DFT results

polar o-phase (Pca21) HfO₂ (011) film with 8 layers of metal ions and vacuum on both sides, P ∥ c, 2 H₂O(ads) per face, 37 Å² cell by one-shot HSE06 on r²SCAN+rVV10 orbitals and geometries (remark: not checked against measurements; includes the effect of the field from its faces' net charge) → surface excess energy per unit area relative to the parent crystal and gaseous H₂O at 0 K, averaged over both sides 0.382 J m⁻², formation energy relative to monoclinic P21/c bulk and gas-phase H₂O at 0 K 182.5 meV per cation
polar o-phase (Pca21) ZrO₂ (111) film with 2 layers of metal ions and vacuum on both sides, polar axis [001], clean surfaces, cell relaxed in plane, unrelaxed areas, surfaces named by the polarization before relaxation by one-shot HSE06 on r²SCAN+rVV10 orbitals and geometries (remark: not checked against measurements; the film left that phase as it relaxed, and what it became depends on the search) → surface excess energy per unit area relative to the parent crystal, averaged over both sides 0.795 J m⁻², energy measured from that of the bulk P21/c monoclinic structure 630.0 meV per cation
polar o-phase (Pca21) Hf₀.₅Zr₀.₅O₂ (001) film with 6 layers of metal ions and vacuum on both sides, polarization along c, Hf and Zr on alternating planes, (1×2) surface cell of 53 Å² with 1 extra F⁻ on the positive side and 1 F on O sites on the negative side by one-shot HSE06 on r²SCAN+rVV10 orbitals and geometries (remark: not checked against measurements; includes the effect of the field from its faces' net charge) → surface excess energy per unit area, averaged over the top and bottom surfaces and referenced to the crystal and free HF and H₂O at 0 K 1.340 J m⁻², E_rel w.r.t. bulk monoclinic P21/c, HF(g) and H₂O(g) at 0 K 435.3 meV per cation